Simulation summary

Task: estimate the r²SCAN+rVV10 result for Al_4 on clean α-Al2O3(0001) (no reaction with the surface) (remark: this method missed its lab check; the flat form isn't level).
Answer: energy of the heaped or upright form less the flat-lying form -0.46 eV

Q: What does r²SCAN+rVV10//rev-vdW-DF2 give for Ni(CO)4_ads → Ni(CO)3_ads + CO_ads on the Ni/Si-terminated (111) face of NiSi (areal density of preadsorbed Si = 5.2 nm⁻²) (supercell area of 1.16 nm²) (remark: the same calculation in rev-vdW-DF2 missed its lab check on clean surfaces' barriers; the barrier may be far too high, as the top wasn't joined to the reactant; no saddle, as the path falls straight to the products)?
A: The height of the proposed path's energy maximum above the individually adsorbed products is 1.35 eV and the Ea,app along the proposed path (gas-phase reactant as reference) is -0.35 eV.

Q: What does ωB97M-V//ωB97X-D3(BJ) give for cleavage of the MoFCl–Cl bond in gas-phase MoFCl2 (remark: not checked against measurements)?
A: The bond dissociation energy (BDE) at 0 K is 4.05 eV.

Q: What does optB88-vdW//rev-vdW-DF2 give for the reaction BHF* → BH* + F* on Mo(321) (remark: the same calculation in rev-vdW-DF2 missed its lab check)?
A: The ETS − EIS, with the adsorbed reactant as initial state is 0.32 eV.

Q: What does ωB97M-V with measured sublimation enthalpies give for the reaction IrCp(CO)2(g) + 5/8 N2H4(g) → Ir(s) + 3/4 CpH(g) + 5/4 HCN(g) + 2 CO(g) + 7/8 H2(g) (remark: this method missed its lab check)?
A: The reaction enthalpy at 298 K is 1.63 eV.

Q: What does rev-vdW-DF2 give for an ordered monolayer of the carboxylic acid C5H10O2 (R-COOH → RCOO* + ½ H2, R = butyl) on clean Co(0001) single-crystal surface (remark: this kind of calculation missed its lab check)?
A: The grafting density giving the lowest per-molecule energy (of 3.81, 4.76 and 5.44) is 4.76 molecules/nm².

Task: estimate the rev-vdW-DF2 on r²SCAN+rVV10 geometries result for the reaction Si-N + HCl → Si-Cl + H-N of one molecule with one Si-N bond in Si40O40N18C10H14 model of amorphous SiOCN with 11 at.% hydrogen (attack at Si bearing 2 O and 2 N, one 1.81 Å bond chosen as representative, leaving N attached to 3 Si with its other bonds 106° and 127° from it) (remark: the same calculation in r2SCAN+rVV10 missed its lab check on reaction energies; the glass is a bond-switching model).
Answer: energy change on reaction, starting from the free gas and the gas-free glass (negative when favoured) 0.90 eV

Q: What does harmonic transition-state theory on RPBE//rev-vdW-DF2 give for the elementary step SiClI2* → SiI2* + Cl* at the Co/Si-terminated (110) surface of CoSi2?
A: The log10(kf/s⁻¹) at 200 °C is 8.6, the log10(kf/s⁻¹) at 300 °C is 9.3 and the log10(kf/s⁻¹) at 400 °C is 9.8.

Task: estimate the HSE06 result for F at an interstitial site in amorphous In-Ga-Zn oxide (In:Ga:Zn = 2:1:2 at. ratio) (electron chemical potential at the CBM, ½F2 as the reservoir) (remark: a learned potential made the glass; not checked against measurements).
Answer: std. dev. of formation energy over sites, q = -1 0.23 eV

Task: estimate the r2SCAN result for wurtzite AlN alloyed with Lu at 33.3% of the cation sites (biaxially strained (+1%) (0001) film, single Al32Lu16N48 SQS, coherent polarization reversal through the layered hexagonal phase) (remark: not checked against measurements).
Answer: energy barrier for polarization reversal 264.8 meV per formula unit, E_reversed − E_initial (dopants fixed in place) 1.7 meV per formula unit and c-axis spontaneous polarization, half the polarization change on switching 103.4 μC cm⁻²

Task: estimate the r²SCAN-D4//ωB97X-D3(BJ) result for gaseous PtOBr2 (name: dibromooxoplatinum) (remark: not checked against measurements; a ground state's spin is unsure).
Answer: adiabatic ionization energy 9.15 eV, EA_v 3.21 eV and AEA 3.41 eV

Task: estimate the PBEsol (partly with r²SCAN force constants) + T-matrix and Boltzmann transport result for Pt on Ge's site in zinc-blende GeSi in F-43m (ordered model, neutral) (remark: the same calculation in r2SCAN missed its lab check; rough, as its electronic state depends on the k-points; the real, disordered material conducts heat much less well; rough, as an atom is too loosely held to be harmonic; the force constants are rough).
Answer: threshold defect concentration (10% decrease in lattice thermal conductivity κ_lat, 300 K) 4.6e+17 cm^-3 and threshold defect concentration (50% decrease in lattice thermal conductivity κ_lat, 300 K) 1.1e+19 cm^-3

Task: estimate the PBE0-D3(BJ)//ωB97X-D3(BJ) result for the gas-phase dissociative electron attachment e⁻ + VOF2 → VF2 + O⁻ (remark: not checked against measurements).
Answer: thermochemical onset at 0 K 4.17 eV

Q: What does HSE06 give for W_S in free-standing monolayer 2H-WS2 under 2% biaxial tensile strain (remark: not checked against measurements)?
A: The neutral formation energy E_form (μ_W from bcc W, μ_S from α-S) is 6.88 eV, the energy of formation when neutral, tungsten-rich environment is 5.53 eV and the energy of formation when neutral, sulfur-rich environment is 9.59 eV.

Task: estimate the r²SCAN-D4/SMD//B3LYP-D4 with no outer waters result for [Co(H2O)6]3+ + C5H7O2- = [Co(C5H7O2)(H2O)4]2+ + 2 H2O (aqueous) (ligand, in any protonation state: acetylacetonate) (remark: the same calculation in ωB97M-V/SMD missed its lab check; the method's mean absolute error on like measurements is 8.8 log units; a ligand is largely a radical, so the oxidation state is only formal).
Answer: lg K for complex formation at 25 °C 27.3

Q: What does r²SCAN+rVV10 give for the 180° DW on (100) in o-ZrO2 (Pca21) (with the tetragonal pattern reversed and the polar layers in register, at -1% biaxial strain across the polar axis) (remark: not checked against measurements)?
A: The calculated electronic band gap (of a single domain, on the supercell's k-mesh) is 4.39 eV, the calculated electronic band gap (with the walls, on the supercell's k-mesh) is 4.19 eV, the VBM shift relative to a single domain is 0.11 eV and the ΔEc relative to a single domain is -0.09 eV.